Simulation summary

* baddeleyite-type HfO<sub>2</sub>, Se on the O site (Se<sub>O</sub>), charge +3, spin 1/2, on the O site with 3 Hf at a mean 2.08 Å, about C1 symmetry: r2SCAN on HSE06 geometries (remark: this charge is never the stable one) total net spin on hafnium atoms 0.05 electrons, total net spin on oxygen atoms 0.50 electrons, total net spin on selenium atoms 0.45 electrons